First-principles data

[DFT (r2SCAN)] MnP-type PdSi, Sn at infinite dilution: solution energy of Sn on the Si site = 0.52 eV, enthalpy of solution of Sn substituting for Si at the solubility limit = 0.52 eV, volume change per Sn atom substituting for Si = 8.7 Å3